When Ga2Te2S3 [C2/m] is calculated with r2SCAN+rVV10 (remark: doubtful: it includes the strain energy of another functional's geometry), the formation energy referenced to the C2/m phases of Ga2Te5 and Ga2S5 is -2.183 meV per atom. We ran rev-vdW-DF2 on Ga2TeS4 [C2/m] (remark: doubtful: the cell and its end members may not have kept one structure) and found that its formation energy referenced to the C2/m phases of Ga2Te5 and Ga2S5 is -125.5 meV per atom.